formula  case  method  remark  segregation energy from a substitutional site in bulk NiAl (negative if bound) [eV]
substitutional Zr at the Ni site of the Σ5 (310)[001] symmetric tilt grain boundary in CsCl-type NiAl  substituting on the most open Ni site, one solute atom per 0.78 nm²  r²SCAN  not checked against measurements  -2.67